formula  system  method  remark  result
gaseous PMe2(OtBu)  name: (tert-butoxy)dimethylphosphine  binary-encounter-Bethe (BEB) theory on Hartree-Fock orbitals with an ωB97M-V threshold  this method missed its lab check  peak electron-impact total ionization cross section (TICS) 21.0 Å²
interstitial O near the interface of Al2O3 on cation-terminated In0.5Ga0.5As(001)  9.0 Å into the In0.5Ga0.5As from interface 2, the lower cation-terminated (001) face of In0.5Ga0.5As against Al2O3, bonded to 1 As + 1 Ga at charge 0, bonded to 2 Ga + 2 In at charge -2  TASK  one site in one model; shallow levels aren't counted  charge state stable throughout the band gap of In0.5Ga0.5As 0.00 e
the reaction Pt(CH3)2(cod)(g) + 11 H2(g) → Pt(s) + 10 CH4(g)  cod: 1,5-cyclooctadiene  RPBE//rev-vdW-DF2  this method missed its lab check, putting depositions too far uphill  ΔE_rxn (electronic) -11.25 eV; Gibbs reaction energy at 200 °C, all gases at 1 bar each -9.32 eV; Gibbs reaction energy at 300 °C, all gases at 1 bar each -9.23 eV; Gibbs reaction energy at 400 °C, all gases at 1 bar each -9.10 eV
the gas-phase dissociation CoEt(CO)4⁺ → CoEt(CO)3⁺ + CO  -  ωB97M-V//ωB97X-D3(BJ)  not checked against measurements; far from the other functionals; the double hybrid and the other functionals disagree  dissociation energy at 0 K 0.43 eV